Compound & System & Method & Remark & IR intensity per cell with the field normal to the surface [km/mol] \\
\hline
amorphous SiO2 with 4.1 OH per nm² & band of the Si-O stretch of OH bonded to Si (mixed with the bend of OH bonded to Si; motion of the slab's own bonds; the 2nd highest in wavenumber of 3 such; one mode per cell) at the reacting site after the step O-H* + SiMe3Cl → O-SiMe3* + HCl, 1.5 nm² cell & rev-vdW-DF2 & not checked against measurements; one small patch, and a learned potential made the glass; the product may have lower forms & 110 \\